Simulation summary

RbK₃Na₂As₂ (P3m1); DFT (PBEsol); computed smallest direct gap: 0.182 eV
TlAgCd₂F₄Cl₂ (I4mm), 1 GPa; HSE06 hybrid DFT (remark: doubtful: it relaxed to a cell whose proportions differ from the given one's by over 8%); computed smallest direct gap: 4.379 eV
Cd₂MgSTe₂ (Cm); HSE06 hybrid DFT; computed smallest direct gap: 1.877 eV
Rb₂PdH₆ (Fm-3m), uniaxially strained by +1.6% along [110]; M05-2X; computed smallest direct gap: 6.692 eV
ZrSSe (P3m1); HSE12s; computed smallest direct gap: 2.124 eV
CsO₃Cl (R3m), keeping the CsO₃Br lattice; HSEsol; computed smallest direct gap: 7.265 eV
SnCd₄Se₅ (I-4), ε_biax = +3% in the (001) plane, all other strains zero; B3LYP; computed smallest direct gap: 2.416 eV
CsKSe (F-43m), keeping the CsKS lattice; DFT-LDA; computed smallest direct gap: 2.322 eV